Within HSE06, MoPd2 (Cmcm) is found to have a near-Fermi-level density of states (DOS, window half-width ≈ 0.2 eV) of 0.363 states/eV per atom.

Within PBEsol, Cd1 F6 Mg1 Tl2 (P4/mmm, No. 123) is found to have a C33 of 119.4 GPa, a C44 of 17.90 GPa, a Poisson's ratio from the Hill-averaged bulk and shear moduli of 0.340, a longitudinal sound speed in the polycrystalline material of 3.838 km/s, an aggregate shear-wave velocity VS of 1.889 km/s and a Debye temperature from elastic constants of 254.2 K.